{"formula": "GdYWO₆", "sg": "P2₁2₁2₁", "case": "random alloy", "xc": "r2SCAN", "average Gd–O nearest-neighbor distance [angstrom]": 2.36, "average Y–O nearest-neighbor distance [angstrom]": 2.34}
{"formula": "CaMnₓTi₁₋ₓO₃ (x = 0.25)", "sg": "Pnma", "case": "random alloy", "xc": "r2SCAN+U", "average Mn–O nearest-neighbor distance [angstrom]": 1.91, "average Ti–O nearest-neighbor distance [angstrom]": 1.95}
{"formula": "LaₓNd₁₋ₓAlO₃ (x = 0.762)", "sg": "Pm3̄m", "case": "random alloy", "xc": "r2SCAN", "average La–O nearest-neighbor distance [angstrom]": 2.68, "average Nd–O nearest-neighbor distance [angstrom]": 2.66}
{"formula": "HgₓZn₁₋ₓTe (x = 0.486)", "sg": "F4̄3m", "case": "random alloy", "xc": "r2SCAN+rVV10", "average Hg–Te nearest-neighbor distance [angstrom]": 2.81, "average Zn–Te nearest-neighbor distance [angstrom]": 2.65}
{"formula": "SnₓPt₁₋ₓSe₂ (x = 0.619)", "sg": "P3̄m1", "case": "random alloy", "xc": "r2SCAN+rVV10", "average Sn–Se nearest-neighbor distance [angstrom]": 2.70, "average Pt–Se nearest-neighbor distance [angstrom]": 2.52}
{"formula": "Au₁₋ₓAgₓ (x = 0.508)", "sg": "Fm3̄m", "case": "random alloy", "xc": "r2SCAN", "average Au–Au nearest-neighbor distance [angstrom]": 2.91, "average Au–Ag nearest-neighbor distance [angstrom]": 2.91, "average Ag–Ag nearest-neighbor distance [angstrom]": 2.91}
{"formula": "In0.896Ga0.104Se", "sg": "P-6m2", "case": "random alloy", "xc": "r2SCAN+rVV10", "average In–In nearest-neighbor distance [angstrom]": 2.78, "average In–Ga nearest-neighbor distance [angstrom]": 2.63, "average In–Se nearest-neighbor distance [angstrom]": 2.64, "average Ga–Se nearest-neighbor distance [angstrom]": 2.47}
{"formula": "(AlₓAs₁₋ₓ)₂O₃ (x = 0.9375)", "sg": "R3̄c", "case": "random alloy", "xc": "r2SCAN", "remark": "The semilocal gap was 0.10 eV narrower at other k-points than at the end members' valleys, so the gap is too wide by about that", "average Al–O nearest-neighbor distance [angstrom]": 1.92, "average As–O nearest-neighbor distance [angstrom]": 2.09}
{"formula": "(BiₓTb₁₋ₓ)₂S₃ (x = 0.75)", "sg": "Pnma", "case": "random alloy", "xc": "r2SCAN+rVV10", "average Bi–S nearest-neighbor distance [angstrom]": 2.92, "average Tb–S nearest-neighbor distance [angstrom]": 2.84}
{"formula": "CdₓMg₁₋ₓSe (x = 0.636)", "sg": "P6₃mc", "case": "random alloy", "xc": "r2SCAN+rVV10", "average Cd–Se nearest-neighbor distance [angstrom]": 2.64, "average Mg–Se nearest-neighbor distance [angstrom]": 2.57}
{"formula": "Lu1.8Bi0.2Sn2O7", "sg": "Fd-3m", "case": "random alloy", "xc": "r2SCAN", "average Lu–O nearest-neighbor distance [angstrom]": 2.40, "average Bi–O nearest-neighbor distance [angstrom]": 2.50}
{"formula": "Cu₂ZnGe₀.₂₅Sn₀.₇₅S₄", "sg": "I4̄2m", "case": "random alloy", "xc": "r2SCAN", "average Ge–S nearest-neighbor distance [angstrom]": 2.27, "average Sn–S nearest-neighbor distance [angstrom]": 2.43}